Calculated properties

When FeSi (iron monosilicide) [No. 221] is calculated with r²SCAN (remark: doubtful: the average over energy may be far from the value at the Fermi level itself, and can even change the other way), the N(E) within ~0.4 eV of EF is 0.505 states/eV per atom.
We ran SevenNet-l3i5+D3(BJ) (machine-learned potential) on LiHfNO [No. 59] (remark: without LO-TO splitting) and found that its highest-frequency Γ mode without LO–TO splitting is 577 cm-1.